Calculated properties

Calculations on intermetallic Au₂InSn₄ (space group R3̄m) with PET-OMAD-S (machine-learned potential) yield a bulk modulus of 60 GPa.